DFT results

formula  symmetry  case  theory  remark  V/N [Å³/atom]
BeZn3Se4  P-43m, #215  -  HSE06  -  21.5
MgCd3STe3  Pm, #6  -  r²SCAN  -  32.1
ZrPt2Ni  P4/mmm, #123  -  SevenNet-l3i5 (machine-learned potential)  -  15.6
Cd3Pt6CoNi2  C2/m  -  HSE06  doubtful  15.5
BaSnF6  Fm-3m, #225  (001) biaxial strain, ε = -0.8%  r²SCAN  -  23.4
Rb4SSe  P4/mmm  -0.5% biaxial strain in the (001) plane  HSE06  -  41.2
MoSSe  Cm, #8  (100) biaxial strain, ε = +0.75%  rVV10  -  20.1
Sc8Zr2ZnHg  I4/mmm, #139  -  HSE12s  -  23.6